Calculated properties

vdW-DF-C09 predicts that BaSrV2O7 (C2) (remark: doubtful) has a conduction-band effective mass of 2.45 m_e.
GGA-PBEsol predicts that MgCd2ZnS2O2 (Pm) has a conduction-band effective mass of 0.16 m_e.
HISS predicts that PbGa2BaO6 (R-3, rhombohedral) has a conduction-band effective mass of 0.41 m_e.
EV93 gives GaAlSrB2O7 (R3, rhombohedral) a conduction-band effective mass of 0.59 m_e.
DFT-LDA gives AlCsS2 (C2/c, monoclinic) a conduction-band effective mass of 0.31 m_e.
r2SCAN+D3(BJ) predicts that ZnSiSe3 (R-3, rhombohedral) (remark: doubtful) has a conduction-band effective mass of 0.12 m_e.
DFT-LDA predicts that SrAl2Te4 (Cccm) has a conduction-band effective mass of 0.29 m_e.
GGA-PBEsol predicts that VNO (P2_1/c, monoclinic) has a conduction-band effective mass of 1.16 m_e.
r²SCAN predicts that B5N2P2As (I-4m2, tetragonal) has a conduction-band effective mass of 0.29 m_e.
r²SCAN predicts that RuLiF6 (P312, trigonal) has a conduction-band effective mass of 5.95 m_e.
HSE gives Cs2TeCl4Br2 (I4/mmm, tetragonal) a conduction-band effective mass of 0.62 m_e.
HSE predicts that RbYSTe (R3m) has a conduction-band effective mass of 0.52 m_e.